Formula	Space group	Case	Functional	Remark	⁷⁵As NQCC [MHz]
zinc-blende GaAs	F-43m	Sn on As's site, charge 0, spin 1/2, about C1 symmetry, nucleus: As with 4 Ga at 2.45 to 2.48 Å, 3.98 Å from the atom with the most spin	DD-PBE0 on HSE06 geometries	probably depends on the cell's size; sensitive to the k-mesh; rough, as it's sensitive to the k-mesh; the sign means little, as η is near 1	-6.21